First-principles data

Calculations on t-ZrO2:Gd (P42/nmc) with 6.25% Gd on the cation sublattice and 1.56% charge-compensating V_O on the O sublattice (in-plane lattice fixed to the polar phase's (001) plane at -1% biaxial strain, most stable orientation of this phase, one Zr30Gd2O63 special quasirandom structure) with PBEsol (remark: not checked against measurements) yield a mean optical dielectric constant of 5.50. With r²SCAN+rVV10, we obtain for P42/nmc ZrO2 with 6.25 cation% Ce layered plane by plane into adjacent cation planes normal to the polar phase's c-axis (Zr30Ce2O64 periodic cell, no epitaxial constraint, relaxed lattice) (remark: not checked against measurements) a mean optical dielectric constant of 5.23. Calculations on t-ZrO2:Pr (P42/nmc) with 6.25% Pr on the cation sublattice and 1.56% charge-compensating V_O on the O sublattice (fully relaxed, single Zr30Pr2O63 SQS) with LDA (remark: not checked against measurements) yield a mean optical dielectric constant of 5.53. With PBEsol, we obtain for polar Pca2₁ ZrO2 containing Mg on 3.12% of cation sites together with compensating O-site vacancies on 1.56% of O sites (fully relaxed, single Zr31MgO63 SQS) (remark: not checked against measurements) a mean optical dielectric constant of 5.43. Calculations on t-Hf0.5Zr0.5O2:La (P42/nmc) with 18.8% La on the cation sublattice and 4.69% charge-compensating V_O on the O sublattice (fully relaxed, single Hf13Zr13La6O61 SQS) with PBEsol (remark: not checked against measurements; the tetragonal cell is distorted, and is tetragonal only on average; nearer to cubic than to tetragonal) yield a mean optical dielectric constant of 5.22. Calculations on tetragonal (P42/nmc) HfO2 with uncompensated vacancies on 3.12% of the O sites (stress-free, Hf32O62 cell) with r²SCAN+rVV10 (remark: not checked against measurements) yield a mean optical dielectric constant of 5.11. With HSE06, we obtain for La,Sc-codoped t-HfO2 (P42/nmc) with 3.12% La and 3.12% Sc on the cation sublattice and 1.56% of O sites vacant for charge compensation (fully relaxed, single Hf30LaScO63 SQS) (remark: not checked against measurements; the tetragonal cell is distorted, and is tetragonal only on average) a mean optical dielectric constant of 4.41. Calculations on monoclinic (P21/c) HfO2 with Ba on 6.25% of the cation sites and Mo on 6.25% of the cation sites (stress-free, one quasi-random Hf28Ba2Mo2O64 cell) with LDA (remark: not checked against measurements) yield a mean optical dielectric constant of 5.36.